DFT results

- tetragonal Ca5Zn2In(001) (space group I4/mcm), CaZn2-terminated, with 2 Ca beneath: DFT (r2SCAN) work function 3.1 eV
- monoclinic Lu(SeO3)F (space group P21/m), H at an interstitial site (H_i): r2SCAN with HSE06 band edges emission width at 300 K (hole capture at charge 0) 0.80 eV
- Hf4NbC4 (space group I4/m), (001) surface, ending in Hf4NbC4 over Hf4NbC4: DFT (r2SCAN) work function 3.6 eV
- α-quartz SiO2 (space group P3221), pair made of K at an interstitial site and C substituting for Si (K_i–C_Si): hybrid DFT (HSE06) binding energy (positive if they attract) (Fermi level at the valence band's top) 0.10 eV, binding energy (positive if they attract) (Fermi level at mid-gap) 0.25 eV, binding energy (positive if they attract) (between neutral defects) 2.35 eV
- monoclinic Ba2VS4(010) (space group P21/m), terminated by half a layer of S, with Ba2VS2 and 2 S beneath: r2SCAN+rVV10 moment within spheres of topmost atoms (V) 0.81 μB
- cubic Ga8SbAs7 (space group F-43m), Sb monovacancy (VSb), in the growth that favours it most: r2SCAN with HSE06 band edges formation energy with Fermi level in mid gap 2.30 eV
- hexagonal Ta6O13(TeO3)2 (space group P63/m), Te monovacancy (VTe): r2SCAN+rVV10 with HSE06 band edges transition level above valence band (+2/0) 1.64 eV, transition level below conduction band (+2/0) 2.70 eV, transition level above valence band (0/-2) 1.73 eV, transition level below conduction band (0/-2) 2.60 eV, transition level above valence band (-2/-4) 2.09 eV, transition level below conduction band (-2/-4) 2.25 eV
- Ba2Sn3O8 (space group C2/m), F on O's site, site 4i at 0.4 0 0.52, in the growth that favours it most: r2SCAN with HSE06 band edges formation energy with Fermi level at valence band top (charge +1) -2.16 eV, formation energy with Fermi level at valence band top (charge -1) 4.91 eV
- ZnAl2Te4 (space group I-4), Te on Al's site, site 2b at 0 0 0.5, in the growth that favours it most: r2SCAN+rVV10 with HSE06 band edges (remark: further charges may be stable) formation energy with Fermi level in mid gap 1.53 eV
- cubic Cs2B12H12(111) (space group Fm-3), terminated by 3 H, with Cs beneath: DFT (r2SCAN) tensile surface stress averaged over directions 0.1 N/m
- Ag3AuSe2 (space group I4132), interstitial Se, in the growth that favours it most: r2SCAN with HSE06 band edges (remark: further charges may be stable) formation energy with Fermi level in mid gap 1.10 eV
- hexagonal K2ZrSi3O9 (space group P63/m), hole self-trapping: DFT (r2SCAN) trapping energy 0.95 eV, level above valence band 2.51 eV, distortion energy 1.56 eV, hopping barrier 0.43 eV
- monoclinic ZrO2, pair made of Ca substituting for Zr and C substituting for O (CaZr–CO): DFT (r2SCAN) (remark: the host may rearrange around C_O–Ca_Zr(+1)) binding energy (positive if they attract) (C_O(+3) + Ca_Zr(-2) → C_O–Ca_Zr(+1)) 1.81 eV
- tetragonal Ni3Ge(112) (space group I4/mmm), Ni3Ge-terminated, with Ni3Ge beneath: DFT (r2SCAN) work function 4.9 eV
- Ca6Sb2AsP (space group P21/c), P vacancy: r2SCAN+rVV10 with HSE06 band edges (remark: further charges may be stable) emission width at 300 K (electron capture at charge +2) 0.33 eV
- high-temperature clinoenstatite (MgSiO3) (space group C2/c): r2SCAN with HSE06 band edges (remark: only lower bounds) p type limit above valence band 0.94 eV, n type limit below conduction band 0.97 eV
- trigonal BiNiTeO6(10-12) (space group P-31c), terminated by 2 O, with 2 O and NiTe beneath, from the bulk band edges: DFT (r2SCAN) ionization energy 6.7 eV
- chalcopyrite BeSiAs2 (space group I-42d), P on Si's site: r2SCAN with HSE06 band edges zero phonon line (hole capture at charge 0) 1.27 eV, relaxation energy (hole capture at charge 0) 0.15 eV, mean phonon energy (hole capture at charge 0) 36 meV, lower bound on the Huang Rhys factor (hole capture at charge 0) 4.1, classical barrier to nonradiative capture (hole capture at charge 0) 2.14 eV, emission peak if radiative (hole capture at charge 0) 1.12 eV
- cubic Ca2NF (space group Fd-3m), Li substituting for Ca (LiCa): r2SCAN with HSE06 band edges (remark: further charges may be stable) zero phonon line (electron capture at charge 0) 2.11 eV, relaxation energy (electron capture at charge 0) 0.62 eV, mean phonon energy (electron capture at charge 0) 53 meV, lower bound on the Huang Rhys factor (electron capture at charge 0) 11.7, classical barrier to nonradiative capture (electron capture at charge 0) 0.88 eV, emission peak if radiative (electron capture at charge 0) 1.48 eV
- Ba3InSe4Br (space group I4/mcm), Mg on In's site, in the growth that favours it most: r2SCAN+rVV10 with HSE06 band edges formation energy with Fermi level in mid gap -0.17 eV
- trigonal GaAlN2(10-10) (space group P3m1), AlN-terminated, with GaN beneath, from the bulk band edges: hybrid DFT (HSE06) electron affinity 2.3 eV
- cubic In3GaO6 (space group Ia-3), Ga-on-In antisite (GaIn): r2SCAN with HSE06 band edges (remark: further charges may be stable) transition level above valence band (+2/0) 0.59 eV, transition level below conduction band (+2/0) 2.16 eV
- cubic La2O3, Ca substituting for La (CaLa), site 24d at 0.28 0 0.25: r2SCAN with HSE06 band edges (remark: further charges may be stable) transition level above valence band (+1/-1) 0.88 eV, transition level below conduction band (+1/-1) 4.04 eV
- polar orthorhombic HfO2 (space group Pca21), pair made of Ti substituting for Hf and Sc substituting for Hf (TiHf–ScHf): DFT (r2SCAN) binding energy (positive if they attract) (Sc_Hf(0) + Ti_Hf(0) → Sc_Hf–Ti_Hf(0)) 0.09 eV, binding energy (positive if they attract) (Sc_Hf(-1) + Ti_Hf(0) → Sc_Hf–Ti_Hf(-1)) 0.09 eV, binding energy (positive if they attract) (Sc_Hf(-1) + Ti_Hf(-1) → Sc_Hf–Ti_Hf(-2)) -0.12 eV, binding energy (positive if they attract) (Sc_Hf(-1) + Ti_Hf(-2) → Sc_Hf–Ti_Hf(-3)) -0.32 eV
- CuAu-I ordered InGaAs2, pair made of a Ga monovacancy and Zn substituting for Ga (VGa–ZnGa), an ordered alloy: hybrid DFT (HSE06) (remark: Zn_Ga–v_Ga(-2) is lower with its parts further apart; the host may rearrange around Zn_Ga–v_Ga(-2); Zn_Ga–v_Ga can rearrange into a lower defect; shallow levels aren't counted) lowest stable charge -2 e
- monoclinic Ba6Te3SeS2 (space group C2/m), N substituting for Te (NTe), site 4g at 0 0.34 0: hybrid DFT (HSE06) transition level above valence band (+1/0) 0.75 eV, transition level below conduction band (+1/0) 1.60 eV, transition level above valence band (0/-1) 1.39 eV, transition level below conduction band (0/-1) 0.96 eV
- Mg2HgTe3 (space group Cc), Mg vacancy, site 4a at 0.0 0.25 0.5: hybrid DFT (HSE06) (remark: further charges may be stable) transition level above valence band (+2/0) 0.62 eV, transition level below conduction band (+2/0) 1.46 eV, transition level above valence band (0/-2) 0.75 eV, transition level below conduction band (0/-2) 1.32 eV
- β-RuP4 (space group P-1), Si on P's site, site 2i at 0.21 0.7 0.88: r2SCAN with HSE06 band edges transition level above valence band (0/-1) 0.14 eV, transition level below conduction band (0/-1) 1.79 eV
- rhombohedral Ba2PdSi (space group R3m): r2SCAN+rVV10 layer spacing in the crystal 8.86 Å, shortest contact between layers 5.26 Å
- hexagonal SrBe3O4 (space group P-62c), Li substituting for Be (LiBe), site 4f at 1/3 2/3 0.57: r2SCAN with HSE06 band edges (remark: further charges may be stable) transition level above valence band (0/-1) 1.54 eV, transition level below conduction band (0/-1) 4.18 eV
- LaFe9Si4 (space group I4/mcm), dilute B solute on Si's site: DFT (r2SCAN) (remark: with a chemical potential of -0.76 eV for the replaced atom) heat of solution from its element 1.01 eV
- tetragonal SrRh2F11(110) (space group I4/mcm), terminated by 4 F, with Rh2F3 (out of Rh2F4) and 4 F beneath, from the bulk band edges: DFT (r2SCAN) electron affinity 8.7 eV